First-principles data

Crystal; System; Functional; Remark; Result
amorphous In-Ga oxide (In:Ga = 1:5); "Ga atom (neighbours O at 1.86, 1.87, 1.88 and 1.92 Å; nearest metal Ga at 3.01 Å; 2.22 Å from the defect) at an O vacancy (charge +1; the missing O was bonded to 1 In and 3 Ga; nearest metals Ga at 1.9 Å, Ga at 2.2 Å, Ga at 2.3 Å, In at 2.5 Å and Ga at 3.4 Å)"; LAK on r2SCAN geometries; "a learned potential made the glass; this form is never the stable one in HSE06"; "net s spin on the atom (in its PAW sphere) 0.008 electrons; net p spin on the atom (in its PAW sphere) 0.007 electrons; net d spin on the atom (in its PAW sphere) 0.005 electrons"
Re at the Σ11 (332) symmetric tilt grain boundary about [1-10] in bcc Mo; substituting for Mo 0.7 Å from the boundary plane, one solute atom per 0.93 nm²; DFT (r2SCAN); this method missed its lab check; segregation energy from a substitutional site in bulk Mo (negative if bound) -0.51 eV
amorphous SiO2 with 4.1 OH/nm²; reaction OH* + benzotriazole → C6H4N3* + H2O, 1.45 nm² cell; ωB97M-V//r2SCAN+rVV10; "not checked against measurements; one patch of a glass that a learned potential made; the slab has a lower form"; "reaction energy (from the separated reactants to the adsorbed products) -0.37 eV; reaction energy (from the separated reactants to the separated products) 0.19 eV; desorption energy of the gaseous product 0.56 eV"
H2O/2OH defect from one additional water molecule in a-InGaZnO4 (3 K/ps quench); at a site beside a void where it rests at charge 0 as two hydroxyls, with O bonded to Ga at 1.90 Å, In at 2.29 Å, and O bonded to Ga at 1.99 Å, Ga at 2.05 Å, Zn at 2.21 Å; DD-PBE0; "a learned potential made the glass; not checked against measurements, and a related check on crystals missed; one site in one model"; energy as two hydroxyls less that as the whole molecule -0.41 eV
amorphous In-Ga-Zn oxide (In:Ga:Zn = 1:1:2); "11 O atoms (those within 4 Å of the defect) at an O vacancy (charge 0; the missing O was bonded to 1 Ga and 2 Zn; nearest metals Ga at 1.5 Å, Zn at 1.6 Å, Zn at 1.7 Å, Zn at 3.2 Å and Ga at 3.3 Å)"; DFT (r2SCAN); "not checked against measurements; a learned potential made the glass"; mean initial-state O 1s binding-energy shift (relative to the same atoms without the defect) 0.01 eV
t-hafnium oxide; point defect Nb_{Hf}; DD-RSH-CAM; -; "distance from the Nb atom to its nearest neighbour, O (charge +1) 1.90 Å; displacement of the Nb atom from the lattice site (charge +1) 0.00 Å; distance from the Nb atom to its nearest neighbour, O (charge 0) 2.00 Å; displacement of the Nb atom from the lattice site (charge 0) 0.01 Å; distance from the Nb atom to its nearest neighbour, O (charge -1) 2.13 Å; displacement of the Nb atom from the lattice site (charge -1) 0.01 Å"
adlayer of Me-amd on Ni/Si-terminated NiSi(010) (axes b < a < c); 1.16 nm² cell, Me-amd: N,N'-dimethylacetamidinate; rev-vdW-DF2; -; "work function (0.9 per nm²) 3.56 eV; mean Bader charge per adsorbate (0.9 per nm²) -0.88 e; work function (1.7 per nm²) 2.64 eV; mean Bader charge per adsorbate (1.7 per nm²) -0.94 e; work function (2.6 per nm²) 2.42 eV; mean Bader charge per adsorbate (2.6 per nm²) -1.31 e"
otherwise H-passivated Si(001)-(2×1) surface; band of the Si-H stretch of SiH bonded to three Si (one mode per cell) at the reacting site after the step Si2H6(g) → Si2H5* + H* (at the two atoms of one dimer (bare Si and bare Si)), 2.4 nm² cell; rev-vdW-DF2; the product may have lower forms; mean length of the stretching bonds 1.506 Å
bare Cu(111); reaction SiMe3Cl → SiMe3* + Cl* (SiMe3Cl = chlorotrimethylsilane), 0.88 nm² cell, gas at 10 Pa; transition-state theory on r2SCAN+rVV10; this method missed its lab check on sticking probabilities; "Arrhenius activation energy of the reaction from the adsorbed state (250 °C) 0.95 eV; log10 of the prefactor of the reaction from the adsorbed state in s⁻¹ (250 °C) 12.1; log10 of the rate constant of the reaction from the adsorbed state in s⁻¹ (250 °C) 2.9; log10 of the reverse rate constant in s⁻¹ (250 °C) -0.9; log10 of the forward rate per site in s⁻¹, ignoring the reverse reaction (250 °C) -3.7"
Langmuir–Hinshelwood step Al(CH3)3Cl* + WOCl3* → Al(CH3)2Cl* + WO(CH3)Cl3* on W(110); -; harmonic transition-state theory on RPBE//rev-vdW-DF2; "the barrier may be far too high, as the path may not begin at the reactant's lowest pose; only an estimate, as no saddle converged; further bonds break past the saddle"; log10 of the backward rate constant in s⁻¹ (300 °C, per site at unit coverages) -4.0
fluorinated monoclinic ZrO2(-111), with 18.0 F per nm²; "ligand transfer F* + BCl3 → Cl* + BFCl2, which hands Cl to a top Zr atom (originally bonded to 5 F and 3 O; already with 2 Cl in place of as many F), 1.33 nm² cell"; r2SCAN+rVV10; "this method missed its lab check on barriers; a surface atom is also pulled from its site; the starting surface has a lower form; the surface is metastable, as it has a lower form"; "activation barrier (from the adsorbed state) 0.90 eV; transition-state energy (relative to the separated reactants) 0.40 eV; reverse barrier (from the adsorbed products) 0.69 eV; overall barrier (largest rise from any state to a later one, desorption included) 0.90 eV"
Ru(0001) with 4.0 Cl per nm² on its terrace; etch step *RuO2 + *Cl → RuO2Cl(g) (the Ru is an adatom, and takes Cl from the terrace), 1.01 nm² cell; rev-vdW-DF2//r2SCAN+rVV10; not checked against measurements; "reaction energy (to the adsorbed products, before desorption) 0.57 eV; reaction energy (to the adsorbed product in its lowest form found) 0.43 eV"